BaCeSb2 [R-3m]
functional: r2SCAN+rVV10
magnetization M: 0.00 Bohr magnetons per atom

(301)-oriented δ-germanium(IV) sulfide surface
functional: r2SCAN+rVV10
remark: may be polar
surface energy per unit area: 0.63 J m-2

Rh6Sn5Bi [P3]
functional: r²SCAN
rigidity modulus: 52 GPa
Young's modulus of elasticity: 140 GPa

InSb2Se [C2/m]
functional: r2SCAN, calibrated
¹²¹Sb Mössbauer isomer shift: -2.63 mm/s

Rb2Ni3O7 [P-1]
functional: r2SCAN+U+rVV10
crystallographic density Dx: 4.91 g/cm^3
E_compound − E_competing phases: 111 meV atom⁻¹

Hf2Ru3Sb2 [R3m]
functional: an optimally tuned hybrid with spin-orbit coupling
calculated band gap: 0.76 eV

Rb3Ba4AgHf2Zr2Nb4O24 [Cmm2]
functional: HSE
calculated band gap: 3.82 eV

orthorhombic zinc germanium dinitride
functional: Boltzmann equation in r2SCAN
ratio of coherence conductivity κc to total lattice thermal conductivity κL at room temperature (BTE with the r2SCAN functional): 0.33 %
κph anisotropy ratio (max/min, 300 K, r2SCAN-BTE): 1.07
r2SCAN BTE phonon thermal conductivity κph in the direction of poorest heat conduction at room temperature: 60.82 W/m-K
average phonon linewidth-to-frequency ratio at room temperature from the Boltzmann transport equation with r2SCAN: 0.72 %
Tr(κL)/3 at room temperature from DFT (r2SCAN) and the Boltzmann transport equation: 62.98 W/m-K
average lattice thermal conductivity at room temperature for a grain size of 20 nm (r2SCAN): 6.8 W/m-K

iron(III) titanate (Fe2TiO5) [Cc]
functional: HSE06, on the structure from r2SCAN+U
clamped-ion dielectric permittivity ε(∞): 5.68

Fe3Ni [Pm-3n]
functional: r²SCAN
atomic volume: 11.7 Å³/atom

LuMgAu2Sn2 [P-4m2]
functional: r²SCAN
mean imaginary relative permittivity ε″ due to interband transitions in the 800–2500 nm range: 12.8
average C_abs/V of a small sphere in water (λ = 700–1350 nm): 8.6 μm² per μm³
average C_abs/V of a small sphere in water (λ = 400–700 nm): 10.0 μm² per μm³

tungsten telluride (WTe2) [P6_3/mmc], carriers: holes
functional: a model fitted to full electron-phonon transport (PBEsol, on bands fitted to HSE06's, with spin-orbit coupling)
maximum p-type power factor (direction-averaged, from a model fitted to full matrix elements): 46 μW/(cm K²)

Th2Si [I4/mcm]
functional: r²SCAN
rigidity modulus: 45 GPa
Young's modulus of elasticity: 113 GPa

Rb2CdGeS4 [Pca2_1], temperature: 300
functional: r2SCAN+rVV10
r2SCAN BTE 4ph share of heat-carrying phonon scattering at room temperature: 22.8 %
κ-weighted median phonon MFP (r2SCAN, BTE, 300 K): 12.2 nm

MnNiAs [Pnma]
functional: phonons alone in PBEsol, with the spins held in order, at 300 K
remark: relaxed again to a b axis 8% shorter than its try's
electronic mean free path ℓ (300 K, phonon scattering only): 9.9 nm
phonon-limited electrical resistivity at room temperature: 29.17 micro-ohm cm

Li2RhH3 [Immm], spin-orbit: if heavy
functional: r²SCAN
logarithmic average phonon frequency ω_log in r2SCAN, including any spin-orbit correction: 60.5 meV
intrinsic London penetration depth from r²SCAN, with any correction for spin-orbit coupling: 38 nm
ξ_clean (r²SCAN, incl. spin-orbit coupling correction, if any): 1367 nm
product λ⟨ω²⟩ of EPC constant and mean square phonon frequency in r2SCAN, with any SOC correction: 2988 meV²

Ba3CaCe3ThAs8 [R-3m]
functional: r2SCAN+rVV10
atomic volume: 29.9 Å³/atom

VWCl6 [P-31m]
functional: r2SCAN+U+rVV10
remark: the magnetic order is undecided
largest atom-resolved magnetic moment: 1.89 μB
saturation magnetization: 0.00 T

(100)-oriented BiSbTe3 surface [C2/m]
functional: r2SCAN+rVV10
ionization energy: 5.30 eV

LaP3N6 [Pbca]
functional: r²SCAN
heat of formation: -0.95 eV/atom

HfZrAs2 [R-3m]
functional: r²SCAN
heat of formation: -1.17 eV/atom

CuCdAuSiTe4 [Pc]
functional: r2SCAN+rVV10
BTE-calculated LTC along the a axis at room temperature using r2SCAN: 0.51 W/m-K
component of the lattice thermal conductivity tensor along b at room temperature (DFT-r2SCAN, BTE): 0.37 W/m-K
κL,c(300 K) from DFT (r2SCAN) + phonon BTE: 0.37 W/m-K
κ-weighted median phonon MFP (r2SCAN, BTE, 300 K): 8.1 nm
r2SCAN BTE 4ph share of heat-carrying phonon scattering at room temperature: 29.0 %
highest principal lattice thermal conductivity (LTC) at room temperature from an r2SCAN phonon BTE calculation: 0.51 W/m-K

Sc3ZrON3 [P4mm]
functional: r²SCAN
atomic volume: 11.5 Å³/atom

NaHg7 [P-6m2]
functional: r²SCAN
heat of formation: -0.11 eV/atom